BEEF-vdW predicts that BaAg2GeSSe3 (space group #1) has a directionally averaged hole effective mass (harmonic mean) of 0.432 mₑ.
PBEsol+D3 predicts that cadmium metasilicate (space group #14) (-2% axial strain in the [010] direction) (remark: doubtful) has a directionally averaged hole effective mass (harmonic mean) of 4.544 mₑ.
BEEF-vdW gives SrB2S4 (space group #66) (remark: doubtful) a directionally averaged hole effective mass (harmonic mean) of 0.742 mₑ.
AM05 gives LiAgAlInS4 (space group #82) a directionally averaged hole effective mass (harmonic mean) of 1.547 mₑ.
DFT-LDA predicts that tetragonal CaTiO3 (space group I4/mcm) (+0.8% uniaxial strain along [100]) has a directionally averaged hole effective mass (harmonic mean) of 1.896 mₑ.
r²SCAN+D3(BJ) predicts that C6H2Cl2O4 (space group #14) (external pressure of 3 GPa) has a directionally averaged hole effective mass (harmonic mean) of 2.314 mₑ.
GLLB-SC gives PbZnSSe (space group P63mc) a directionally averaged hole effective mass (harmonic mean) of 0.737 mₑ.
MGGAC gives Tl2Cu2STe (space group #38) (remark: doubtful) a directionally averaged hole effective mass (harmonic mean) of 0.391 mₑ.
AM05 predicts that RbLiPtF6 (space group #163) (remark: doubtful) has a directionally averaged hole effective mass (harmonic mean) of 7.382 mₑ.
SCAN gives GaBPAs (space group #25) a directionally averaged hole effective mass (harmonic mean) of 0.219 mₑ.
MS-PBEl gives C10H2I2O2S2 (space group #14) (external pressure of 4.5 GPa) a directionally averaged hole effective mass (harmonic mean) of 1.460 mₑ.
rVV10 predicts that carbon dioxide (space group #136) (remark: doubtful) has a directionally averaged hole effective mass (harmonic mean) of 3.193 mₑ.
r²SCAN+D4 gives C4OS5 (space group Pc) (at 2 GPa) a directionally averaged hole effective mass (harmonic mean) of 1.563 mₑ.
r2SCAN meta-GGA predicts that Li2BaSiO4 (space group I-42m) (+2% biaxial strain in the (100) plane, other dimensions held) has a directionally averaged hole effective mass (harmonic mean) of 1.345 mₑ, a median ħω of optical transitions of 11.29 eV, an E(ε) − E(0) of 5.054 meV/atom and a mean in-plane stress σ_∥ (positive = tensile) of 3.562 GPa.
rSCAN gives SbF3 (space group P63/mmc) (remark: doubtful) a directionally averaged hole effective mass (harmonic mean) of 1.817 mₑ.
r²SCAN+D3(BJ) predicts that YSiTe3 (space group P-31m) (remark: doubtful) has a directionally averaged hole effective mass (harmonic mean) of 0.411 mₑ.
HSE06+D3(BJ) predicts that C5H12Cl2N4OZn (space group #2) (external pressure of 3 GPa) (remark: doubtful) has a directionally averaged hole effective mass (harmonic mean) of 4.098 mₑ.
DFT (PBEsol) gives Li3Sc3Pd2PtSi3 (space group #44) (remark: doubtful) a directionally averaged hole effective mass (harmonic mean) of 0.372 mₑ.
AK13 predicts that LiFeS2 (space group #122) has a directionally averaged hole effective mass (harmonic mean) of 1.570 mₑ and a largest on-site spin moment of 3.619 Bohr magnetons.
TASK gives NaLiRaSnTe4 (space group #82) a directionally averaged hole effective mass (harmonic mean) of 1.026 mₑ.
DFT-LDA gives Na3Ba3As2Bi (space group #189) (external pressure of 4.5 GPa) a directionally averaged hole effective mass (harmonic mean) of 0.205 mₑ.
DFT-LDA predicts that C5H4P2O3Se2 (space group #2) (external pressure of 2 GPa) has a directionally averaged hole effective mass (harmonic mean) of 1.673 mₑ.
rev-vdW-DF2 gives Al6Se5S (space group #156) (external pressure of 1.5 GPa) a directionally averaged hole effective mass (harmonic mean) of 0.377 mₑ.
HSE06 hybrid DFT gives Cs2PbTe2 (space group #72) (-2.4% equibiaxial strain in (001)) (remark: doubtful) a directionally averaged hole effective mass (harmonic mean) of 0.975 mₑ.
DFT-LDA predicts that SiSn (space group #82) (-0.8% equibiaxial strain in (001)) has a directionally averaged hole effective mass (harmonic mean) of 0.097 mₑ.
OFR2 gives Na2InGaSe4 (space group I-4) a directionally averaged hole effective mass (harmonic mean) of 0.534 mₑ.
DFT (PBEsol) predicts that CaC2N2S2 (space group #15) (remark: doubtful) has a directionally averaged hole effective mass (harmonic mean) of 1.166 mₑ.
TASK gives GaAl4AsSb4 (space group Imm2) (at 1 GPa) a directionally averaged hole effective mass (harmonic mean) of 0.225 mₑ.
r2SCAN meta-GGA predicts that InAsS3Se (space group #1) (in the unit cell of InPS3Se) has a directionally averaged hole effective mass (harmonic mean) of 0.838 mₑ, a G_H of 11.63 GPa, an E_Hill of 30.24 GPa, a VRH Poisson's ratio of 0.300 and a longitudinal wave speed c_L in a polycrystal of 3.233 km/s.
r2SCAN meta-GGA predicts that RaPbCl6 (space group #148) (in the unit cell of RaSnCl6) (remark: doubtful) has a directionally averaged hole effective mass (harmonic mean) of 2.055 mₑ.
r²SCAN+rVV10 gives C7H7NO3Te (space group #2) (remark: doubtful) a directionally averaged hole effective mass (harmonic mean) of 1.761 mₑ.
HLE16 gives Na3Cu3Sb2Se2S6 (space group #1) (remark: doubtful) a directionally averaged hole effective mass (harmonic mean) of 1.302 mₑ.